First-principles data

the study of a defect (r2SCAN, against HSE06's band edges) predicts that O vacancy in HfZrO4 [Cmmm] has an O vacancy formation energy under O-poor conditions with the Fermi level at mid-gap of -0.42 eV. r2SCAN+U predicts that IrNiCa2O6 [P21/c, #14] has a theoretical direct gap Eg^dir of 0.75 eV. DFT-r2SCAN predicts that AlNi4Ti2Ge [P4/mmm, #123] has a formation energy of -0.6 eV per atom. DFT-r2SCAN predicts that Cu3RhCa2 [R-3m, #166] has a theoretical bandgap of 0.0 eV. DFT-r2SCAN gives the neutral O vacancy in Y2LiAsO6 [P21/c, #14] (under oxygen-rich conditions) a formation enthalpy of 4.6 eV. DFT-r2SCAN gives the neutral Al vacancy in Al13ZnNaTe20 [P1, #1] (under aluminum-rich conditions) a formation enthalpy of 1.5 eV. DFT-r2SCAN predicts that Sn4Mn4W [C2/m, #12] has an incompressibility of 70 GPa. DFT-r2SCAN predicts that HfV2N3 [P2/c] has an incompressibility of 230 GPa. DFT-r2SCAN predicts that Al8Cu4Th [I4/mmm, #139] has an incompressibility of 115 GPa. DFT-r2SCAN gives the (110) surface of Be15Tl2Ge15P32 [P-4] a specific surface energy of 1.0 J/m². r2SCAN+U gives Mg4Fe8SiO32S7F8 [P1, #1] a largest atomic magnetic moment of 3.85 Bohr magnetons, a μ0M of 0.00 T and an energy change from FM to the most stable non-FM ordering of -12 meV per magnetic atom. DFT-r2SCAN predicts that Sn2Ti3O8 [R-3m, #166] has a mean atomic volume of 16 A^3/atom. DFT-r2SCAN gives IrB2 [P63/mmc] a mean atomic volume of 10 A^3/atom. DFT-r2SCAN predicts that HfBa3O5 [Amm2, #38] has a magnetization M of 0.0 Bohr magnetons per atom. RPBE predicts that alpha-aluminum fluoride(10-10) [R-3c, #167] (remark: relaxed again to an a axis 6% longer than its try's) has a hydrogen adsorption energy calculated with the RPBE functional of 2.28 eV. DFT-r2SCAN gives Hf5Sc2CsN8 [R-3m, #166] a magnetization M of 0.0 Bohr magnetons per atom.